Simulation summary

gaseous ReF2 (name: rhenium difluoride) was studied in PBE0-D3(BJ)//ωB97X-D3(BJ) (remark: not checked against measurements), where its vertical ionization energy equals 9.93 eV, its adiabatic IP equals 9.12 eV, its vertical electron affinity equals 1.70 eV, its adiabatic electron affinity E_ea equals 1.71 eV and its VDE (anion) equals 1.82 eV.
gaseous Mo(PF3) (name: (trifluorophosphine)molybdenum) was studied in ωB97M-V//ωB97X-D3(BJ) (remark: not checked against measurements; a ground state's spin is unsure), where its vertical ionization energy equals 6.70 eV and its adiabatic IP equals 6.04 eV.
gaseous CoCl2(NH2) (name: amidodichlorocobalt) was studied in r²SCAN-D4//ωB97X-D3(BJ) (remark: not checked against measurements), where its vertical ionization energy equals 9.54 eV, its adiabatic IP equals 9.49 eV, its vertical electron affinity equals 2.62 eV and its adiabatic electron affinity E_ea equals 2.84 eV.
Within PBE0-D3(BJ)//ωB97X-D3(BJ), gaseous TaCl(OMe) (name: chloro(methoxo)tantalum) (remark: not checked against measurements; a ground state's spin is unsure) is found to have a vertical ionization energy of 7.32 eV, an adiabatic IP of 7.07 eV, a vertical electron affinity of 0.77 eV, an adiabatic electron affinity E_ea of 0.83 eV and a VDE (anion) of 0.95 eV.
gaseous HfClBr2 (name: dibromochlorohafnium) was studied in r²SCAN-D4//ωB97X-D3(BJ) (remark: not checked against measurements), where its vertical ionization energy equals 7.93 eV, its adiabatic IP equals 7.64 eV, its vertical electron affinity equals 1.11 eV, its adiabatic electron affinity E_ea equals 1.13 eV and its VDE (anion) equals 1.24 eV.
Within r²SCAN-D4//ωB97X-D3(BJ), gaseous SeO2F2 (name: difluorodioxoselenium) (remark: not checked against measurements) is found to have a vertical ionization energy of 12.77 eV, an adiabatic IP of 12.42 eV, a vertical electron affinity of 0.83 eV and a VDE (anion) of 4.68 eV.
Within PBE0-D3(BJ)//ωB97X-D3(BJ), gaseous IrOCl (name: chlorooxoiridium) (remark: not checked against measurements) is found to have a vertical ionization energy of 10.05 eV, an adiabatic IP of 9.97 eV and a vertical electron affinity of 2.43 eV.
gaseous SiH2Et2 (name: diethylsilane) was studied in r²SCAN-D4//ωB97X-D3(BJ) (remark: not checked against measurements), where its vertical ionization energy equals 9.73 eV and its adiabatic IP equals 9.02 eV.
Within B2GP-PLYP-D3(BJ)//ωB97X-D3(BJ), gaseous TaCl5(PH3) (name: pentachloro(phosphine)tantalum) (remark: not checked against measurements) is found to have a vertical ionization energy of 10.41 eV, a vertical electron affinity of 1.95 eV, an adiabatic electron affinity E_ea of 2.28 eV and a VDE (anion) of 2.61 eV.
Within PBE0-D3(BJ)//ωB97X-D3(BJ), gaseous YH(OEt)2 (name: diethoxohydridoyttrium) (remark: not checked against measurements) is found to have a vertical ionization energy of 8.48 eV, an adiabatic IP of 8.02 eV, a vertical electron affinity of 0.40 eV, an adiabatic electron affinity E_ea of 0.63 eV and a VDE (anion) of 0.77 eV.
Within r²SCAN-D4//ωB97X-D3(BJ), gaseous Ti(NMe2)2 (name: bis(dimethylamido)titanium) (remark: not checked against measurements) is found to have a vertical ionization energy of 5.83 eV, an adiabatic IP of 5.77 eV, a vertical electron affinity of 0.15 eV, an adiabatic electron affinity E_ea of 0.19 eV and a VDE (anion) of 0.23 eV.
gaseous SnHCl2 (name: dichlorohydridotin) was studied in B2GP-PLYP-D3(BJ)//ωB97X-D3(BJ) (remark: not checked against measurements), where its vertical ionization energy equals 9.18 eV, its adiabatic IP equals 8.21 eV, its vertical electron affinity equals 2.53 eV, its adiabatic electron affinity E_ea equals 3.26 eV and its VDE (anion) equals 3.70 eV.
gaseous MgF(OH) (name: fluoro(hydroxo)magnesium) was studied in r²SCAN-D4//ωB97X-D3(BJ) (remark: not checked against measurements), where its vertical ionization energy equals 10.86 eV, its adiabatic IP equals 10.66 eV, its vertical electron affinity equals 0.24 eV, its adiabatic electron affinity E_ea equals 0.62 eV and its VDE (anion) equals 1.17 eV.
Within B2GP-PLYP-D3(BJ)//ωB97X-D3(BJ), gaseous SiCl3(OCH2CF3) (name: trichloro(2,2,2-trifluoroethoxy)silane) (remark: not checked against measurements) is found to have a vertical ionization energy of 12.02 eV, an adiabatic IP of 11.02 eV, an adiabatic electron affinity E_ea of 0.65 eV and a VDE (anion) of 2.87 eV.
gaseous HfCl4(NHMe2) (name: tetrachloro(dimethylamine)hafnium) was studied in B2GP-PLYP-D3(BJ)//ωB97X-D3(BJ) (remark: not checked against measurements), where its vertical ionization energy equals 10.83 eV, its ionization energy (adiabatic, cation in loosely held pieces) equals 9.00 eV, its vertical electron affinity equals 0.13 eV, its adiabatic electron affinity E_ea equals 0.62 eV and its VDE (anion) equals 1.41 eV.
Within CCSD(T)//ωB97X-D3(BJ), gaseous Os(OH)2 (name: dihydroxoosmium) (remark: not checked against measurements; a ground state's spin is unsure; not a one-electron transition, so may not be a spectrum's first strong band) is found to have a vertical ionization energy of 8.31 eV.
Within ωB97M-V//ωB97X-D3(BJ), gaseous Ru(O)H (name: hydridooxoruthenium) (remark: not checked against measurements) is found to have a vertical ionization energy of 9.06 eV and a vertical electron affinity of 1.31 eV.
gaseous CrOCl3 (name: trichlorooxochromium) was studied in PBE0-D3(BJ)//ωB97X-D3(BJ) (remark: not checked against measurements; the double hybrid and the other functionals disagree), where its vertical ionization energy equals 10.36 eV, its adiabatic IP equals 10.11 eV and its VDE (anion) equals 4.77 eV.
Within ωB97M-V//ωB97X-D3(BJ), gaseous SnEt4 (name: tetraethyltin) (remark: not checked against measurements) is found to have a vertical ionization energy of 8.86 eV and an adiabatic IP of 7.95 eV.
Within CCSD(T)//ωB97X-D3(BJ), gaseous SiCl2(NH2)2 (name: diaminodichlorosilane) (remark: not checked against measurements) is found to have a vertical ionization energy of 10.51 eV and an adiabatic IP of 9.53 eV.
Within B2GP-PLYP-D3(BJ)//ωB97X-D3(BJ), gaseous PMe2(iPr) (name: isopropyldimethylphosphine) is found to have a vertical ionization energy of 8.28 eV.
gaseous ZnEt(nBu) (name: butyl(ethyl)zinc) was studied in B2GP-PLYP-D3(BJ)//ωB97X-D3(BJ), where its vertical ionization energy equals 8.49 eV.
gaseous Rh(acac)(C4H6) (name: (acetylacetonato)(butadiene)rhodium) was studied in ωB97M-V//ωB97X-D3(BJ) (remark: not checked against measurements), where its vertical ionization energy equals 7.45 eV, its adiabatic IP equals 7.17 eV, its adiabatic electron affinity E_ea equals 0.29 eV and its VDE (anion) equals 1.07 eV.
gaseous Mo(CO)2(NO) (name: dicarbonyl(nitrosyl)molybdenum) was studied in CCSD(T)//ωB97X-D3(BJ) (remark: not checked against measurements; spin-contaminated), where its vertical ionization energy equals 6.96 eV, its adiabatic IP equals 6.62 eV, its adiabatic electron affinity E_ea equals 1.93 eV and its VDE (anion) equals 2.35 eV.
Within CCSD(T)//ωB97X-D3(BJ), gaseous In(NH2)2 (name: diamidoindium) (remark: not checked against measurements) is found to have a vertical ionization energy of 7.58 eV, an adiabatic IP of 6.69 eV, a vertical electron affinity of 1.45 eV, an adiabatic electron affinity E_ea of 1.88 eV and a VDE (anion) of 2.15 eV.
Within B2GP-PLYP-D3(BJ)//ωB97X-D3(BJ), gaseous Ir(hfac)(C2H4)2 (name: bis(ethylene)(hexafluoroacetylacetonato)iridium) (remark: not checked against measurements) is found to have a vertical ionization energy of 8.12 eV, an adiabatic IP of 7.94 eV, a vertical electron affinity of 1.29 eV, an adiabatic electron affinity E_ea of 1.76 eV and a VDE (anion) of 2.02 eV.
gaseous PH(OH) (name: hydrido(hydroxo)phosphorus) was studied in PBE0-D3(BJ)//ωB97X-D3(BJ) (remark: not checked against measurements), where its vertical ionization energy equals 8.63 eV, its adiabatic IP equals 8.47 eV, its vertical electron affinity equals 0.30 eV, its adiabatic electron affinity E_ea equals 0.62 eV and its VDE (anion) equals 0.92 eV.
Within CCSD(T)//ωB97X-D3(BJ), gaseous NbCl5 (name: niobium pentachloride) (remark: not checked against measurements) is found to have a vertical ionization energy of 11.23 eV, an adiabatic IP of 10.22 eV, a vertical electron affinity of 2.88 eV, an adiabatic electron affinity E_ea of 3.22 eV and a VDE (anion) of 3.38 eV.
Within ωB97M-V//ωB97X-D3(BJ), gaseous BMe(NEt2) (name: (diethylamido)(methyl)boron) (remark: not checked against measurements) is found to have a vertical ionization energy of 6.68 eV and an adiabatic IP of 5.26 eV.
gaseous Mo(OH)2 (name: dihydroxomolybdenum) was studied in ωB97M-V//ωB97X-D3(BJ) (remark: not checked against measurements), where its vertical ionization energy equals 7.82 eV, its adiabatic IP equals 7.06 eV, its vertical electron affinity equals 0.69 eV, its adiabatic electron affinity E_ea equals 0.84 eV and its VDE (anion) equals 0.94 eV.
Within B2GP-PLYP-D3(BJ)//ωB97X-D3(BJ), gaseous TaBr4 (name: tantalum tetrabromide) (remark: not checked against measurements) is found to have a vertical ionization energy of 6.95 eV, an adiabatic IP of 6.71 eV, a vertical electron affinity of 1.71 eV, an adiabatic electron affinity E_ea of 1.97 eV and a VDE (anion) of 2.27 eV.
gaseous SF4Cl (name: chlorotetrafluorosulfur) was studied in B2GP-PLYP-D3(BJ)//ωB97X-D3(BJ) (remark: not checked against measurements), where its vertical ionization energy equals 10.94 eV, its vertical electron affinity equals 3.06 eV and its VDE (anion) equals 4.93 eV.